Simulation summary

[DFT (PBEsol)] cobalt ruthenium silicide Co3RuSi8 (Pmmm): density of states within about 0.4 eV of the Fermi energy = 0.416 states/eV per atom
[DFT (r2SCAN)] zirconium tantalum niobium nitride ZrTaNb2N4 (P-6m2), under uniaxial strain of -3% in the [0001] direction: a-axis length = 3.028 Å, unit-cell parameter c = 10.85 Å, density ρ = 9.914 g/cm3, mean NN distance = 2.194 Å, minimum distance from Ta to its nearest neighbors = 2.200 Å, d_max from Ta to its first coordination shell = 2.200 Å
[DFT (PBE)] Pd-Au-Sn compound Pd5AuSn2 (Amm2) (remark: doubtful: it includes the strain energy of another functional's geometry): heat of formation = -0.28 eV atom⁻¹
[DFT (r2SCAN)] PbZrBr6, sheet, -1.5% biaxial strain in its plane: calculated smallest direct gap = 3.046 eV
[DFT (r2SCAN)] TaNbC (P3m1), +1.5% biaxial strain in the (0001) plane, other dimensions held: density of states within about 0.2 eV of the Fermi energy = 0.264 states/eV per atom
[vdW-DF2] GaSe, sheet, +2.25% biaxial strain in its plane: strain energy = 7.433 meV atom⁻¹, avg. in-plane σ_2D (tension > 0) = 1.441 N/m
[PBE+U] scandium nickel oxide Sc3NiO6 (Cmc2_1): heat of formation = -3.10 eV atom⁻¹
[DFT (PBE)] TmFe2Sb2 (P4/nmm): heat of formation = -0.17 eV atom⁻¹